Simulation summary

[GGA-PBE] vanadium aluminum carbide MAX phase (P63/mmc, No. 194): electronic density of states near the Fermi level (within about 0.4 eV) = 0.555 states/eV per atom
[GGA-PBEsol] delta-Al3Ni2 (P-3m1), Ga substituting for Al (6-fold site), 1 in 18: electronic density of states near the Fermi level (within about 0.4 eV) = 0.291 states/eV per atom
[GGA-PBEsol] TaWMoP3 (P3m1, No. 156), As on the P site (AsP) (next to 3 Ta and 3 W), site fraction 1/12: electronic density of states near the Fermi level (within about 0.4 eV) = 0.416 states/eV per atom
[DFT-LDA] Mn3CuAs2 (P4mm): electronic density of states near the Fermi level (within about 0.4 eV) = 0.709 states/eV per atom, spin polarisation near the Fermi level = -26.17 %, largest atomic spin magnetic moment = 2.838 μ_B
[WC] Nb2Mo2Se3S3 (Pm, No. 6): electronic density of states near the Fermi level (within about 0.4 eV) = 0.417 states/eV per atom
[r²SCAN] ordered Sn0.2Ge0.2Si0.6 (R3m, No. 160), Sb on the Sn site (SbSn) (site 2 of 2), site fraction 1/6 (remark: doubtful): electronic density of states near the Fermi level (within about 0.4 eV) = 0.143 states/eV per atom
[GGA-PBEsol] NiIrSi2 (Pmn21, No. 31): electronic density of states near the Fermi level (within about 0.4 eV) = 0.207 states/eV per atom
[r²SCAN] FeCo2Ni (P4/mmm), Zn substituting for Fe, 25% Zn: electronic density of states near the Fermi level (within about 0.4 eV) = 0.750 states/eV per atom, spin polarisation near the Fermi level = -64.01 %, total magnetic moment per cell = 24.64 μ_B, largest atomic spin magnetic moment = 2.916 μ_B
[r²SCAN] NbVO4 (I41md), neutral O vacancy (next to 1 Nb and 2 V), 36-atom cell: electronic density of states near the Fermi level (within about 0.4 eV) = 0.259 states/eV per atom, spin polarisation near the Fermi level = 73.99 %, total magnetic moment per cell = 12 μ_B, largest atomic spin magnetic moment = 1.514 μ_B
[GGA-PBEsol] YScIn2N4 (P4/mmm, No. 123): electronic density of states near the Fermi level (within about 0.4 eV) = 0.021 states/eV per atom
[GGA-PBEsol] hcp platinum (10-10) (P63/mmc, No. 194), 9.6 Å thick film: electronic density of states near the Fermi level (within about 0.4 eV) = 1.280 states/eV per atom
[r²SCAN] TaNbAl6 (Cmmm), under -0.75% of biaxial strain in the (010) plane ({001} on the underlying tetragonal axes): electronic density of states near the Fermi level (within about 0.4 eV) = 0.137 states/eV per atom
[GGA-PBEsol] VW2Si3Ge3 (Cm, No. 8): electronic density of states near the Fermi level (within about 0.4 eV) = 0.300 states/eV per atom, mixing energy relative to VW2Si6 and VW2Ge6 in the C2/m structure = 26.22 meV/atom
[r²SCAN+D3(BJ)] BeGeAs2 (R3m, No. 160), Ga on the Be site (GaBe), site fraction 1/7: electronic density of states near the Fermi level (within about 0.4 eV) = 0.114 states/eV per atom
[DFT-LDA] α-yttrium trialuminide, neutral missing Al atom (VAl), 24 atoms/cell: electronic density of states near the Fermi level (within about 0.4 eV) = 0.418 states/eV per atom
[optB88-vdW] InGaAsSb (R3m): electronic density of states near the Fermi level (within about 0.4 eV) = 0.129 states/eV per atom
[GGA-PBE] TiTaO4 (P21/c, No. 14): electronic density of states near the Fermi level (within about 0.4 eV) = 0.464 states/eV per atom, spin polarisation near the Fermi level = 61.43 %, largest atomic spin magnetic moment = 0.504 μ_B
[TPSS] CoNi2Cu3 (P3m1, No. 156): electronic density of states near the Fermi level (within about 0.4 eV) = 0.844 states/eV per atom, spin polarisation near the Fermi level = -45.77 %, largest atomic spin magnetic moment = 1.633 μ_B
[optB88-vdW] MoReS2Te2 (Imm2, No. 44): electronic density of states near the Fermi level (within about 0.4 eV) = 0.436 states/eV per atom
[GGA-PBE] CuRh (P4/mmm, No. 123) (remark: doubtful): electronic density of states near the Fermi level (within about 0.4 eV) = 1.507 states/eV per atom
[GGA-PBE] Hf4ZrTiN4 (Pm, No. 6): electronic density of states near the Fermi level (within about 0.4 eV) = 0.411 states/eV per atom, mixing energy relative to Hf2ZrN2 and Hf2TiN2 in the P2/m structure = 12.13 meV/atom
[r²SCAN] ordered Zr0.5Ti0.5N (R-3m, No. 166), W on the Ti site (WTi), site fraction 1/7: electronic density of states near the Fermi level (within about 0.4 eV) = 0.401 states/eV per atom
[GGA-PBEsol] YAl2 (Fd-3m): electronic density of states near the Fermi level (within about 0.4 eV) = 0.526 states/eV per atom
[r²SCAN] Ba2SbVO6 (Fm-3m, No. 225) (remark: doubtful): electronic density of states near the Fermi level (within about 0.4 eV) = 0.345 states/eV per atom, spin polarisation near the Fermi level = 99.98 %
[DFT-LDA] Ta3W3N4 (P4mm), O substituting for N (site 4 of 4), 25% O: electronic density of states near the Fermi level (within about 0.4 eV) = 0.340 states/eV per atom
[GGA-PBEsol] Na5Cd2As3 (I4/mmm, No. 139), neutral interstitial Na (Na_i), 30 atoms/cell: electronic density of states near the Fermi level (within about 0.4 eV) = 0.136 states/eV per atom
[r²SCAN] SrAu5 (P6/mmm, No. 191): electronic density of states near the Fermi level (within about 0.4 eV) = 0.347 states/eV per atom
[r²SCAN] YIn3N4 (Pm-3m), C substituting for N (next to 4 In and 2 Y), 1 in 16 (remark: doubtful): electronic density of states near the Fermi level (within about 0.4 eV) = 0.148 states/eV per atom
[GGA-PBEsol] TiTaNb2N4 (P3m1, No. 156), C on the N site (CN) (next to 3 Ta and 3 Ti), +1.5% equibiaxial strain parallel to (0001), C doping level 25%: electronic density of states near the Fermi level (within about 0.4 eV) = 0.339 states/eV per atom
[GGA-PBE] ordered Ta0.5Nb0.5C (P-6m2, No. 187) (remark: doubtful): electronic density of states near the Fermi level (within about 0.4 eV) = 0.397 states/eV per atom
[DFT-LDA] InLiO (Cmmm, No. 65), Pb on the In site (PbIn), (110) biaxial strain ε_∥ = -0.8% (ordered-cell indexing), 1 of 8 sublattice sites: electronic density of states near the Fermi level (within about 0.4 eV) = 0.146 states/eV per atom
[revPBE] GaBSb2 (R3m, No. 160), neutral missing Sb atom (VSb) (next to 3 B and 1 Ga), 28 atoms/cell: electronic density of states near the Fermi level (within about 0.4 eV) = 0.170 states/eV per atom